Computed values

We ran HSE on W substituting for Ga (WGa) in ZnInGaO$_4$ (space group R3m) (ordered approximant, net defect charge +3 e) (remark: its small supercell probably lowers the symmetry) and found that its smallest eigenvalue of the on-site force-constant matrix of W is 41.7 eV/Å², its on-site force constant of W along the intermediate principal axis is 59.1 eV/Å² and its largest eigenvalue of the on-site force-constant matrix of W is 59.1 eV/Å².